Computed values

monoclinic LiNiO2 in P21/c, monoclinic by r2SCAN+U → relative mass loss Δm/m0 for the first O2 release step 8.2 %
monoclinic W2NiP3 in C2/m, monoclinic by r2SCAN → mean atomic volume 14.0 Å^3/atom